First-principles data

LAK on r2SCAN geometries gives an O atom (bonded to 1 In, 1 Ga and 1 Zn; 2.82 Å from the defect) at interstitial H (charge -1; as a hydroxyl; nearest metals Ga at 2.4 Å, Ga at 2.4 Å, Zn at 2.6 Å, Zn at 3.1 Å and Zn at 3.1 Å) in a-InGaZnO4 (remark: such values missed their lab check; a learned potential made the glass; metals trap two of the electrons, and in HSE06 such forms are almost never as stable as charge +1; includes a lasting rearrangement of the glass; the sign means little, as η is near 1) an electric quadrupole coupling constant C_Q of the O-17 nucleus of 3.75 MHz.